Calculated properties

[DFT-r2SCAN] monoclinic KLuO₈W₂, neutral O-site vacancy: change in net magnetic moment per vacancy = 0.00 μ_B
[r2SCAN+rVV10] CdSe₄Zn₃ [P-43m], neutral Se-site vacancy: change in net magnetic moment per vacancy = 0.00 μ_B
[DFT-r2SCAN] GaNbO₄ [C2/m], neutral O-site vacancy: change in net magnetic moment per vacancy = 0.00 μ_B
[DFT-r2SCAN] O₄SrTe [Pbcn], neutral O-site vacancy: change in net magnetic moment per vacancy = 0.00 μ_B
[HSE06+D3] Bi4GeS7 [P-3m1], neutral S vacancy: change in net magnetic moment per vacancy = 0.00 μ_B
[r2SCAN+rVV10] InGe2Te3 [Immm], neutral Ge vacancy: change in net magnetic moment per vacancy = 0.00 μ_B
[DFT-r2SCAN] Na2Ta4O11 [R-3c], neutral O vacancy: change in net magnetic moment per vacancy = 0.00 μ_B
[r2SCAN+U] O₅TaV [C2/c], neutral vanadium-site vacancy: change in net magnetic moment per vacancy = 1 μ_B